First-principles data

PW91 predicts that Ag3NbO4 in C2/c, No. 15 has an atomic volume of 16.1 A^3/atom.
SevenNet-l3i5 (machine-learned potential) predicts that WReCo2P2 in Pmn21 has a shear modulus (VRH average) of 61.45 GPa and an aggregate Young's modulus Y (VRH) of 170.6 GPa.
r2SCAN+D3(BJ) predicts that the (100) surface of SnPbGe2 in Pmn21, No. 31 (8.8 Å slab) (remark: doubtful) has a DOS near EF (about ±0.2 eV) of 0.102 states/eV per atom.
LDA predicts that the (100) surface of CsCrCl3 in C2/m, No. 12 (18.6 Å slab) (remark: not the ground state) has a maximum atom-resolved spin moment of 3.999 Bohr magnetons.
PET-OMat-S (machine-learned potential) gives In2SeS in Pmn21, No. 31 (remark: doubtful: it relaxed to a cell whose proportions differ from the given one's by over 8%) a bulk modulus B of 18 GPa.
MACE-MPA-0+D3(BJ) (machine-learned potential) gives Li4Bi2NbSbO12 in Imm2, No. 44 a heat of formation of -1.65 eV/atom.
PET-OMat-S (machine-learned potential) predicts that the (010) surface of W2Mo3 in Fmmm, No. 69 (8.9 Å slab) has a γ_surf of 2.94 J/m².
PBE gives SiGe in P63mc, No. 186 an atomic volume of 21.9 A^3/atom.
r2SCAN+rVV10 gives a Cd-on-In substitution in a sheet of InGaSe2 (substitution level 1/9) (remark: doubtful) a total magnetization of the cell of 1 Bohr magnetons.
r2SCAN gives CdPbSTe in R3m, No. 160 a unit-cell edge length a of 4.246 Å, a length of lattice vector c of 20.90 Å, a ρ of 7.318 g cm⁻³, a mean nearest-neighbour distance of 2.917 Å and a smallest interatomic separation of 2.783 Å.
PBEsol predicts that MgVAsO6 in Cm, No. 8 has a total (electronic + ionic) dielectric constant of 12.6.
HSEsol predicts that a N-on-O substitution in SrCu2O2 in I41/amd, No. 141 (x_N = 25%) has a theoretical largest gap near EF of 1.053 eV, a theoretical gap between the highest occupied and lowest unoccupied levels of 0.783 eV, a total magnetization of the cell of 1 Bohr magnetons and a maximum atom-resolved spin moment of 0.399 Bohr magnetons. Measurements on undoped SrCu2O2 (tetragonal, I41/amd) find an optical gap of 3.3 eV (direct, approximate).
LDA predicts that a neutral Sn interstitial in NaSnP in P63mc (24-atom cell) has a maximum host-atom displacement of 1.438 Å.
HSE06@PBE gives matlockite-type SrFBr a theoretical band gap Eg of 6.41 eV.
r2SCAN0 gives ZnIn2Te4 in I-4 a theoretical largest gap near EF of 2.743 eV and a theoretical gap between the highest occupied and lowest unoccupied levels of 2.743 eV. In the lab, ZnIn2Te4 (I-4) shows a band gap of 1.4 eV (indirect, photoconductivity).
PBE gives the neutral Hf vacancy (site 1 of 2) in GeHf3O8 in C2, No. 5 (24-site supercell) (remark: doubtful) a total magnetization of the cell of 2 Bohr magnetons.